r2SCAN+rVV10 gives the reaction Ta(NMe2)5 → Ta(NMe2)4* + NMe2* (Ta(NMe2)5 = pentakis(dimethylamido)tantalum) at a full inhibitor layer of aniline (bound by aniline → C6H6N* + ½ H2; 2.7 per nm²) on clean (110) facet of W (1.48 nm² supercell) (remark: not checked against measurements; a product has no bond to the surface, and might desorb) a ΔE, separated reactants → adsorbed products of 0.26 eV.
rev-vdW-DF2//r2SCAN+rVV10 gives the reaction MoF6 → MoF5* + F* on clean (10-10) facet of Ru (0.92 nm² supercell) (remark: not checked against measurements; its electronic state is in doubt; r2SCAN+rVV10's magnetism here may be an artefact) a ΔE_rxn (separated reactants → adsorbed products, surface annealed) of -3.20 eV.